Computed values

## Ag$_{3}$GeTe$_{4}$ (Pmn2$_{1}$)
DFT-PBEsol results
ΔH$_{f}$: 0.0 eV per atom

## Sc$_{3}$Cu$_{3}$SeS$_{5}$ (P31m)
DFT-HSE06 results
ΔH$_{f}$: -1.5 eV per atom

## Hf2VSe3Te3 (P3m1)
DFT-HSE06 results
remark: doubtful: it includes the strain energy of another functional's geometry
ΔH$_{f}$: -1.1 eV per atom

## GeBiSbS$_{4}$, free-standing 2D crystal
DFT-HSE06 results
ΔH$_{f}$: -0.2 eV per atom

## MnFe$_{4}$Co$_{15}$ (P4/mmm)
SOGGA results
remark: doubtful: it includes the strain energy of another functional's geometry
ΔH$_{f}$: 0.1 eV per atom

## CoPtNi2Si5 (Imm2)
N12 results
ΔH$_{f}$: -0.5 eV per atom

## TaSe$_{5}$ (Cmcm)
DFT (LDA) results
remark: doubtful: it includes the strain energy of another functional's geometry
ΔH$_{f}$: -0.4 eV per atom

## Sc5Ag4In (P4/mmm)
vdW-DF3-opt1 results
ΔH$_{f}$: -0.4 eV per atom

## LuAgO$_{2}$ (P6$_{3}$/mmc)
DFT-r2SCAN results
ΔH$_{f}$: -2.5 eV per atom

## PdNiInSn (P4mm)
DFT-PBEsol results
ΔH$_{f}$: -0.2 eV per atom

## MgZrAg (P4/nmm)
DFT-HSE06 results
ΔH$_{f}$: -0.2 eV per atom

## Au4MnGa (Cmmm)
r²SCAN+rVV10 results
ΔH$_{f}$: -0.2 eV per atom